Ga2O3 with an amorphous structure, Ga atom (bonded to 5 O; 3.79 Å from the defect) at interstitial H (charge -1; as H on metal; nearest metals Ga at 1.5 Å, Ga at 2.3 Å, Ga at 3.0 Å, Ga at 3.4 Å and Ga at 3.5 Å); HSE06 on r²SCAN geometries (remark: such values missed their lab check; a learned potential made the glass; usually not the lowest form at this charge; includes a lasting rearrangement of the glass; the sign means little, as η is near 1); C_Q (e²qQ/h) of ⁷¹Ga: 15.8 MHz
a-InGaZnO4 model prepared by cooling at 3 K/ps, Ga atom (bonded to 5 O; 3.82 Å from the defect) at an O vacancy holding two H (charge +2; as one H on metal and a hydroxyl; the missing O was bonded to 1 In, 1 Ga and 2 Zn; nearest metals Ga at 1.9 Å, Zn at 2.1 Å, Zn at 2.5 Å, In at 2.6 Å and Ga at 3.5 Å); LAK on r²SCAN geometries (remark: such values missed their lab check; a learned potential made the glass; includes a lasting rearrangement of the glass; the sign means little, as η is near 1); C_Q (e²qQ/h) of ⁷¹Ga: -12.5 MHz
amorphous indium gallium oxide with an atomic In:Ga ratio of 1:1, Ga atom (bonded to 4 O; 1.69 Å from the defect) at an O vacancy (charge +2; the missing O was bonded to 1 In and 2 Ga; nearest metals Ga at 1.7 Å, Ga at 1.8 Å, In at 2.1 Å, Ga at 3.0 Å and Ga at 3.2 Å); LAK on r²SCAN geometries (remark: such values missed their lab check; a learned potential made the glass); C_Q (e²qQ/h) of ⁷¹Ga: 15.3 MHz
amorphous In-Ga-Zn oxide (In:Ga:Zn = 1:3:2), Ga atom (with a share of the trapped electrons; neighbours O at 1.90, 1.91 and 1.96 Å; nearest metal Zn at 2.43 Å; 1.75 Å from the defect) at an O vacancy holding one H (charge -1; as H on metal; the missing O was bonded to 2 Ga and 1 Zn; nearest metals Zn at 1.2 Å, Ga at 1.8 Å, Ga at 2.2 Å, Zn at 3.1 Å and Zn at 3.6 Å); DFT-r2SCAN (remark: such values missed their lab check; a learned potential made the glass; metals trap two of the electrons, and in HSE06 such forms are almost never as stable as charge +1; includes a lasting rearrangement of the glass); C_Q (e²qQ/h) of ⁷¹Ga: -29.6 MHz; asymmetry ηQ of the quadrupole coupling tensor: 0.46